At the r2SCAN+SOC level, C₂GeSi₈Sn (space group Cm, No. 8) (remark: doubtful: it relaxed to a cell whose proportions differ from the given one's by over 8%) shows a density of states within about 0.4 eV of the Fermi level of 0.217 states/eV per atom and an energy of mixing from GeSi4C and SnSi4C in the P3m1 structure of -8.594 meV/atom.

According to DFT (LDA), AuCaZn₂ (space group R3m, No. 160) has an energy of formation of -0.36 eV/atom.

According to DFT-PBEsol, YZnGa (space group P63mc) (at 4 GPa) has a density of states within about 0.2 eV of the Fermi level of 0.169 states/eV per atom.

At the DFT (LDA) level, LiRhSiZr (space group F-43m, No. 216) shows a Poisson's ratio (Hill average) of 0.294, a longitudinal speed of sound in a polycrystal of 6.326 km/s, a transverse speed of sound in a polycrystal of 3.419 km/s and an elastic Debye temperature of 470.5 K.

At the vdW-DF3-opt1 level, O₉Se₄ (space group R-3, No. 148) (biaxially strained by -3% in the (0001) plane, cell otherwise fixed) shows an energy relative to the unstrained cell of 15.32 meV/atom and a mean in-plane stress, positive in tension of -6.974 GPa.

According to HLE16, Ag₃AuS₂ (space group R32, No. 155) has a hole mass (harmonic mean over directions) of 1.243 m_e.

At the DFT-PBEsol level, CdGeO₄SnZn (space group Pm, No. 6) shows a volume of 14.1 Å³/atom.

According to DFT-PBEsol, MoTa₂W₃ (space group P4/mmm, No. 123) has a density of states within about 0.2 eV of the Fermi level of 0.415 states/eV per atom, a shear modulus (Hill average) of 121.0 GPa, a Young's modulus (Hill average) of 317.2 GPa, an elastic constant C11 of 466.0 GPa, an elastic constant C12 of 186.0 GPa and an elastic constant C13 of 184.2 GPa.

At the TM level, SnZn (space group C2/m, No. 12) (remark: doubtful) shows a mean Fermi velocity of 13.13 10⁵ m/s.

According to AM05, Co₃V₂ (space group I4/mmm, No. 139) (under 8 GPa pressure) has a density of states within about 0.2 eV of the Fermi level of 0.998 states/eV per atom, a spin polarisation near the Fermi level of -19.33 % and a largest spin moment on one atom of 1.018 μB.

According to DFT-PBEsol, TaTiSi2As2 (space group P4mm) (remark: without LO-TO splitting) has a top optical phonon of 428 cm-1.

According to DFT (r2SCAN), Ba₂BrN₂ (space group C2/c, No. 15) (-2.4% [100] uniaxial strain) has a longest distance from Br to its first shell of neighbours of 3.423 Å and a mean transverse strain of 0.873 %.